Calculated properties

orthorhombic TiB (No. 62) by PBE -> density of states within about 0.2 eV of the Fermi energy 0.495 states/eV per atom
(001) C49 HfGe<sub>2</sub> surface, 3.7 Å thick film by LDA -> density of states within about 0.2 eV of the Fermi energy 0.764 states/eV per atom
Cu (Fm-3m), (110) surface, 11.3 Å film by LDA (VWN) -> density of states within about 0.2 eV of the Fermi energy 0.286 states/eV per atom
Mn2VSbTe5 (P3m1) by LDA -> density of states within about 0.2 eV of the Fermi energy 0.608 states/eV per atom, DOS spin polarization near E<sub>F</sub> 63.27 %, maximum site-projected spin moment 4.529 Bohr magnetons
tetragonal Ti<sub>2</sub>PdZn (No. 123) by rev-vdW-DF2 -> density of states within about 0.2 eV of the Fermi energy 1.038 states/eV per atom, average Fermi velocity 2.746 10⁵ m/s
NbC (F-43m) by LDA -> density of states within about 0.2 eV of the Fermi energy 0.507 states/eV per atom, average Fermi velocity 5.301 10⁵ m/s
tetragonal YSc<sub>2</sub>N<sub>3</sub> (No. 139) by PBE -> density of states within about 0.2 eV of the Fermi energy 0.020 states/eV per atom
RhCo (R-3m), (11-20) surface, 5.3 Å film by AM05 -> density of states within about 0.2 eV of the Fermi energy 1.420 states/eV per atom, DOS spin polarization near E<sub>F</sub> -36.53 %, maximum site-projected spin moment 2.058 Bohr magnetons
(110) cubic V<sub>2</sub>HfSi surface (No. 225), 4.3 Å thick film by PBE (remark: doubtful) -> density of states within about 0.2 eV of the Fermi energy 1.088 states/eV per atom
monoclinic TiW<sub>4</sub> (No. 12) by AM05 -> density of states within about 0.2 eV of the Fermi energy 0.631 states/eV per atom
trigonal Li<sub>2</sub>F (No. 164) by LDA -> density of states within about 0.2 eV of the Fermi energy 0.140 states/eV per atom
PtSn4 (Ccce), (001) surface, 9.8 Å film by LDA -> density of states within about 0.2 eV of the Fermi energy 0.545 states/eV per atom
(100) orthorhombic ordered W<sub>0.5</sub>Mo<sub>0.5</sub>N surface (No. 58), 9.9 Å thick film by PBE -> density of states within about 0.2 eV of the Fermi energy 0.455 states/eV per atom
(100) tetragonal Pt<sub>3</sub>In<sub>5</sub>Ga surface (No. 119), 9.1 Å thick film by PBE -> density of states within about 0.2 eV of the Fermi energy 0.464 states/eV per atom
orthorhombic GdY<sub>5</sub> (No. 38) by r2SCAN -> density of states within about 0.2 eV of the Fermi energy 0.832 states/eV per atom, DOS spin polarization near E<sub>F</sub> -5.19 %, maximum site-projected spin moment 7.660 Bohr magnetons
(110) tetragonal HfNbCN surface (No. 123), 9.0 Å thick film by PBE (remark: doubtful) -> density of states within about 0.2 eV of the Fermi energy 0.476 states/eV per atom
(110) cubic Fe<sub>3</sub>Al surface (No. 225), 8.1 Å thick film by r2SCAN -> density of states within about 0.2 eV of the Fermi energy 0.779 states/eV per atom, DOS spin polarization near E<sub>F</sub> -53.87 %, maximum site-projected spin moment 2.835 Bohr magnetons
3R-NbS<sub>2</sub>, isolated sheet, 5 monolayers by r²SCAN+D3(BJ) -> density of states within about 0.2 eV of the Fermi energy 0.921 states/eV per atom
LaPd2Al2 (P4/nmm), (100) surface, 4.4 Å film by PBE -> density of states within about 0.2 eV of the Fermi energy 0.665 states/eV per atom
IrCuAl4 (I422), (100) surface, 9.0 Å film by r2SCAN -> density of states within about 0.2 eV of the Fermi energy 0.395 states/eV per atom
(001) orthorhombic Ru<sub>2</sub>Rh surface (No. 63), 4.3 Å thick film by PBEsol -> density of states within about 0.2 eV of the Fermi energy 1.461 states/eV per atom
(10-10) hexagonal TiCrP surface (No. 189), 5.5 Å thick film by PBE (remark: doubtful) -> density of states within about 0.2 eV of the Fermi energy 0.964 states/eV per atom
(11-20) AlB2-type CrB<sub>2</sub> surface, 5.9 Å thick film by PBEsol -> density of states within about 0.2 eV of the Fermi energy 0.412 states/eV per atom, DOS spin polarization near E<sub>F</sub> -11.51 %, maximum site-projected spin moment 0.630 Bohr magnetons
(100) MnP-type NiSi surface, 10.4 Å thick film by PBE -> density of states within about 0.2 eV of the Fermi energy 0.401 states/eV per atom